DFT results

According to PBE+D3(BJ), α-SnO (P4/nmm) has a density of states within about 0.4 eV of the Fermi level of 0.044 states/eV per atom, a shear modulus (Hill average) of 25.82 GPa, a Young's modulus (Hill average) of 63.95 GPa, an elastic constant C11 of 92.05 GPa, an elastic constant C12 of 81.48 GPa and an elastic constant C13 of 13.18 GPa.
At the PET-OMat-S (machine-learned potential) level, Mn3Ga (0001) (P63/mmc) (d_slab = 8.1 Å) shows a surface energy of 1.7 J/m².
At the DFT (PBEsol) level, a neutral vacant Pt site (Va_Pt) in L11 PtPd (R-3m) (supercell size: 32 atoms, chemical potential limit: Pd-rich) shows a defect formation energy of 1.5 eV.
At the DFT (PBE) level, RuNi2Si6 (100) (I4/mmm) (d_slab = 7.8 Å) shows a mean distance to the nearest neighbour of 2.330 Å, a distance between the film's outermost nuclei of 5.981 Å and a shortest distance between two atoms of 2.272 Å.
According to MS2, Ti2VC3 (Immm) (remark: doubtful: it includes the strain energy of another functional's geometry) has an energy of formation of -0.7 eV per atom.
When PtSi (Pnma) is measured, the work function is 4.97 eV. At the RPBE level, orthorhombic PtSi (010) (d_slab = 9.0 Å) shows a work function of 4.9 eV.
At the DFT (r2SCAN) level, InBP2 (P3m1) shows a volume of 18 Å³ per atom.
At the mBJ level, ZnCdTiSnO6 (R3) (remark: doubtful) shows a mean electron mass of 1.41 electron masses.
At the optB88-vdW level, ZrNbZn2 (010) (Amm2) (d_slab = 9.5 Å) (remark: doubtful: it includes the strain energy of another functional's geometry) shows a surface energy of 1.9 J/m².
At the PET-OMat-S (machine-learned potential) level, a neutral vacant Se site (Va_Se) in Cd2TeSe (P-4m2) (32-atom supercell, elemental reference states) shows a defect formation energy of 2.5 eV.
According to DFT (PBEsol), the (100) surface of TiVO4 (Cmmm) (12.8 Å film) has a net moment of 0.2 μB per atom.
At the DFT (LDA) level, In2GaSb3 (010) (Imm2) (d_slab = 6.8 Å) (remark: doubtful: it includes the strain energy of another functional's geometry) shows a surface energy of 0.6 J/m².
According to DFT (PBE), GeSnO4 (001) (P21/c) (d_slab = 5.1 Å) has a calculated band gap of 1.2 eV.
According to DFT (r2SCAN), NaPt3B (P6/mmm) has a density of states within about 0.4 eV of the Fermi level of 0.271 states/eV per atom.
According to DFT (PBEsol), CoNi4Al2Si3 (Amm2) has a density of states within about 0.4 eV of the Fermi level of 0.392 states/eV per atom and an energy of mixing from CoNi4Al5 and CoNi4Si5 in the Cmmm structure of -48.56 meV/atom.
According to DFT (PBEsol), Zr2N (100) (P42/mnm) (d_slab = 5.4 Å) has a density of states within about 0.2 eV of the Fermi level of 1.295 states/eV per atom.